We ran DFT (r2SCAN) on Nd2Rh2In (space group P4/mbm) and found that its DOS(EF) is 0.61 per eV per atom. When monoclinic Ca₂Cu₂Ag (space group C2/c, no. 15) is calculated with DFT (r2SCAN), the spectral width of the indefinite-permittivity range is 0.00 eV and the mean imaginary part of the interband dielectric function from 800 to 2500 nm is 38. When RbTeF5 (space group Pnma) is calculated with r²SCAN shifted to the HSE06 gap, the RI at 589 nm (along a) is 1.49, the refractive index n along [010] at λ = 589 nm is 1.58 and the index of refraction along c at a wavelength of 589 nm is 1.57. We ran DFT (r2SCAN) on CaCuAlSi2 (space group I-4m2) and found that its CIELAB lightness L* is 75, its a* (CIELAB colour) is 0.00, its CIELAB yellow-blue coordinate b* is -6 and its CIELAB chroma C* is 6.